Calculated properties

PBEsol ΔSCF on r2SCAN geometries gives the mean line of the regular N atoms inside the electrode in a stack of TiN(001)/amorphous Ta2O5/TiN(001) (remark: one small model of the interface) a N 1s XPS peak position in binding energy (EF = 0, calibrated to one measured peak) of 397.39 eV. r2SCAN ΔSCF on r2SCAN+rVV10 geometries predicts that a surface N atom (bonded to H and 3 Ti, and to Zn of the adsorbate; 0.1 Å above the adsorbate-free surface's top heavy atom; one of 2 alike) beside the adsorbed product of the step N-H* + ZnEt2 → N-ZnEt* + C2H6 on (111) face of TiN with NH filling all positions of the missing next nitrogen layer (adsorbed at a surface density of 1.08 × 10¹⁴ per cm²) (remark: its lab check passed, but had no case like this; an idealized termination; the product may have lower forms) has a N 1s core-level binding energy (CLBE, Fermi-level reference, aligned to one measured peak) of 396.88 eV, a binding energy offset of the nitrogen 1s photoemission peak from the substrate's own peak of -0.34 eV, an initial-state contribution to the substrate-referenced nitrogen 1s binding-energy shift of -0.82 eV and a final-state component of the N 1s CLS (referenced to the substrate line) of 0.48 eV. r2SCAN ΔSCF on r2SCAN+rVV10 geometries gives an N atom (in C6H18N3Zr; bonded to 2 C and Zr, and to Ga of the surface) of the adsorbed product of the step O-H* + Zr(NMe2)4 → O-Zr(NMe2)3* + HNMe2 on hydroxylated (010) face of beta-Ga2O3 bearing 5.8 terminal and 5.8 bridging OH groups per square nanometer (adsorbed at a surface density of 0.73 × 10¹⁴ per cm²) (remark: its lab check passed, but had no case like this; the product may have lower forms) a BE(N 1s) relative to E_vac of the surface prior to adsorption (single-line experimental calibration) of 402.65 eV. r2SCAN ΔSCF on r2SCAN+rVV10 geometries predicts that an N atom (in H5N2Si; bonded to 2 H and N; accepting an H bond from O, donating an H bond to O) of the adsorbed product of the step O-SiH3* + N2H4 → O-SiH2(NHNH2)* + H2 (earlier: SiH3(NiPr2) binds at O-H and loses NiPr2 as HNiPr2) on α-cristobalite SiO2(101) surface with 4.9 single silanol groups per nm² (adsorbed at a surface density of 0.61 × 10¹⁴ per cm²) (remark: its lab check passed, but had no case like this; the product may have lower forms) has a BE(N 1s) relative to E_vac of the surface prior to adsorption (single-line experimental calibration) of 406.28 eV. PBEsol ΔSCF on r2SCAN+rVV10 geometries gives a surface N atom (bonded to 3 Al, and to Si of the adsorbate; 0.2 Å above the adsorbate-free surface's top heavy atom) beside reacted SiHCl3 (split into Cl2HSi (on Al and N) and Cl (on Al)) on clean AlN(10-10) (adsorbed at a surface density of 1.08 × 10¹⁴ per cm²) (remark: its lab check passed, but had no case like this; other products may be lower) a BE(N 1s) relative to E_vac of the surface prior to adsorption (single-line experimental calibration) of 402.65 eV and a binding energy offset of the nitrogen 1s photoemission peak from the substrate's own peak of 1.30 eV. PBEsol ΔSCF on r2SCAN+rVV10 geometries gives an N atom (bonded to 2 C) of intact adsorbed 1,2,4-triazole on bare (0001)-oriented cobalt surface (adsorbed at a surface density of 1.19 × 10¹⁴ per cm²) (remark: its lab check passed, but had no case like this; a charge-transfer final state, so the main line may lie higher) a N 1s core-level binding energy (CLBE, Fermi-level reference, aligned to one measured peak) of 399.10 eV. PBEsol ΔSCF on r2SCAN+rVV10 geometries gives an N atom (in C8H25N4Sn; bonded to H, 2 C and Sn; donating an H bond to O) of reacted Sn(NMe2)4 (turned into C8H25N4Sn (with H from the slab, on Hf and O)) on monoclinic HfO2(001) hydroxylated to 7.6 bridged OH groups/nm² (adsorbed at a surface density of 0.95 × 10¹⁴ per cm²) (remark: its lab check passed, but had no case like this; other products may be lower) a BE(N 1s) relative to E_vac of the surface prior to adsorption (single-line experimental calibration) of 404.91 eV. PBEsol ΔSCF on r2SCAN+rVV10 geometries gives an N atom (in C2H6N; bonded to 2 C, and to Si of the surface) of reacted Ti(NMe2)4 (split into C6H18N3Ti (on N and Si) and C2H6N (on Si)) on pristine (0001) facet of β-phase Si3N4 (adsorbed at a surface density of 0.67 × 10¹⁴ per cm²) (remark: its lab check passed, but had no case like this; the surface is metastable, as it has a lower form; other products may be lower) a BE(N 1s) relative to E_vac of the surface prior to adsorption (single-line experimental calibration) of 403.99 eV and a binding energy offset of the nitrogen 1s photoemission peak from the substrate's own peak of 1.18 eV.